Calculated properties

r2SCAN+rVV10 predicts that Mg3MnTe4 [Pmn21, No. 31] (calculated at 300 K) has a 100 × F_cubic/F_harmonic at classical thermal displacements of 23, a four-phonon percentage of the total scattering rate of heat-carrying phonons of 23 and a coherence contribution to lattice thermal conductivity in percent of 2. DFT (r2SCAN) gives CaGeO3 perovskite [Pnma, No. 62] (calculated at 300 K) a 100 × F_cubic/F_harmonic at classical thermal displacements of 14, a four-phonon percentage of the total scattering rate of heat-carrying phonons of 7 and a coherence contribution to lattice thermal conductivity in percent of 9. DFT (r2SCAN) gives Li2MgSi [P-43m, No. 215] (calculated at 300 K) a 100 × F_cubic/F_harmonic at classical thermal displacements of 21, a four-phonon percentage of the total scattering rate of heat-carrying phonons of 11 and a coherence contribution to lattice thermal conductivity in percent of 22. r2SCAN+U gives Ca3CoScO6 [R-3c] (at 600 K) a 100 × F_cubic/F_harmonic at classical thermal displacements of 18, a four-phonon percentage of the total scattering rate of heat-carrying phonons of 12 and a coherence contribution to lattice thermal conductivity in percent of 20. DFT (r2SCAN) gives Ba4Ga6O12S [I-43m, No. 217] (calculated at 300 K) a 100 × F_cubic/F_harmonic at classical thermal displacements of 17, a four-phonon percentage of the total scattering rate of heat-carrying phonons of 18 and a coherence contribution to lattice thermal conductivity in percent of 34. r2SCAN+U predicts that tetragonal perovskite PbVO3 (calculated at 300 K) has a 100 × F_cubic/F_harmonic at classical thermal displacements of 17, a four-phonon percentage of the total scattering rate of heat-carrying phonons of 9 and a coherence contribution to lattice thermal conductivity in percent of 2. r2SCAN+U gives MgMn2(BO3)2 [R-3] (at 300 K) a 100 × F_cubic/F_harmonic at classical thermal displacements of 14, a four-phonon percentage of the total scattering rate of heat-carrying phonons of 14 and a coherence contribution to lattice thermal conductivity in percent of 10. DFT (r2SCAN) predicts that CaZn7O8 [P3m1, No. 156] (calculated at 300 K) has a 100 × F_cubic/F_harmonic at classical thermal displacements of 22 and a four-phonon percentage of the total scattering rate of heat-carrying phonons of 10. r2SCAN+rVV10 predicts that CaMg2Bi2 [P-3m1, No. 164] (calculated at 300 K) has a 100 × F_cubic/F_harmonic at classical thermal displacements of 21, a four-phonon percentage of the total scattering rate of heat-carrying phonons of 12 and a coherence contribution to lattice thermal conductivity in percent of 1. DFT (r2SCAN) predicts that AlCrRhO6 [P42nm] (at 600 K) has a 100 × F_cubic/F_harmonic at classical thermal displacements of 19, a four-phonon percentage of the total scattering rate of heat-carrying phonons of 7 and a coherence contribution to lattice thermal conductivity in percent of 7. DFT (r2SCAN) predicts that monoclinic CuF2 [P21/c, No. 14] (calculated at 300 K) has a 100 × F_cubic/F_harmonic at classical thermal displacements of 21, a four-phonon percentage of the total scattering rate of heat-carrying phonons of 13 and a coherence contribution to lattice thermal conductivity in percent of 5. DFT (r2SCAN) gives wolframite-type InNbO4 (calculated at 600 K) a 100 × F_cubic/F_harmonic at classical thermal displacements of 21, a four-phonon percentage of the total scattering rate of heat-carrying phonons of 8 and a coherence contribution to lattice thermal conductivity in percent of 13. DFT (r2SCAN) gives AlSiO3(OH) phase Egg (calculated at 300 K) a 100 × F_cubic/F_harmonic at classical thermal displacements of 11, a four-phonon percentage of the total scattering rate of heat-carrying phonons of 9 and a coherence contribution to lattice thermal conductivity in percent of 5. DFT (r2SCAN) gives CdGeO3 perovskite [Pnma] (at 600 K) a 100 × F_cubic/F_harmonic at classical thermal displacements of 20, a four-phonon percentage of the total scattering rate of heat-carrying phonons of 13 and a coherence contribution to lattice thermal conductivity in percent of 24. DFT (r2SCAN) predicts that Ca2BiSbO6 [R3] (at 300 K) has a 100 × F_cubic/F_harmonic at classical thermal displacements of 17, a four-phonon percentage of the total scattering rate of heat-carrying phonons of 5 and a coherence contribution to lattice thermal conductivity in percent of 9. r2SCAN+rVV10 gives Tl2Nb3Br9 [C2/m] (at 300 K) a 100 × F_cubic/F_harmonic at classical thermal displacements of 17, a four-phonon percentage of the total scattering rate of heat-carrying phonons of 13 and a coherence contribution to lattice thermal conductivity in percent of 24.